When MgCdTe2 (P-4m2) is calculated with HSE06 (remark: doubtful: it includes the strain energy of another functional's geometry), the mixing enthalpy with respect to F-43m CdTe and F-43m MgTe is 1.439 meV per atom.